Simulation summary

crystal; system; method; remark; result
Si dangling bond back-bonded to two Si and one O near the HfO2/Si(001) interface; 0.4 Å into the Si from interface 1, the upper (001) face of Si against HfO2, total charge 0, reaction: Si-H + H2O → Si-OH + H2; r2SCAN+rVV10 + transition-state theory with a kT/h prefactor; "one path at one site in one model; more than one step, with one saddle converged; the reactants have a lower arrangement; the start differs between HSE06 and r2SCAN; not checked against measurements"; "base-10 logarithm of the zero-point-corrected forward rate in s⁻¹ at 125 °C 2.4; base-10 logarithm of the zero-point-corrected forward rate in s⁻¹ at 400 °C 6.9"
an O vacancy near the interface of amorphous SiO2 on monolayer MoS2; 8.0 Å into the amorphous SiO2 from interface 1, total charge 0, reaction: Si-Si + H2O → Si-OH + H-Si; HISS + transition-state theory with a kT/h prefactor; "one path at one site in one model; may include a change elsewhere in the stack; not checked against measurements"; "base-10 logarithm of the zero-point-corrected forward rate in s⁻¹ at 125 °C 1.0; base-10 logarithm of the zero-point-corrected forward rate in s⁻¹ at 400 °C 6.1; common logarithm of the zero-point-corrected back-reaction rate in s⁻¹ at 125 °C -29.3; common logarithm of the zero-point-corrected back-reaction rate in s⁻¹ at 400 °C -11.8"
O vacancy near the SiO2/Si0.5Ge0.5(001) interface, with Si0.5Ge0.5 strained to Si; 2.0 Å into the amorphous SiO2 from interface 1, total charge 0, reaction: Si-Si + H2 → Si-H + H-Si; r2SCAN + transition-state theory with a kT/h prefactor; "one path at one site in one model; may include a change elsewhere in the stack; not checked against measurements"; "base-10 logarithm of the zero-point-corrected forward rate in s⁻¹ at 125 °C -9.6; base-10 logarithm of the zero-point-corrected forward rate in s⁻¹ at 400 °C -0.2; common logarithm of the zero-point-corrected back-reaction rate in s⁻¹ at 125 °C -15.5; common logarithm of the zero-point-corrected back-reaction rate in s⁻¹ at 400 °C -3.7"
regular Hf–O bond, near-interface, HfO2 on GaAs(110); 1.8 Å into the amorphous HfO2 from interface 1, the upper (110) face of GaAs against HfO2, total charge 0, reaction: Hf-O + H2 → Hf-H + H-O; HSE06 + transition-state theory with a kT/h prefactor; "one path at one site in one model; the reactants have a lower arrangement; not checked against measurements"; "base-10 logarithm of the zero-point-corrected forward rate in s⁻¹ at 125 °C 1.1; base-10 logarithm of the zero-point-corrected forward rate in s⁻¹ at 400 °C 6.1"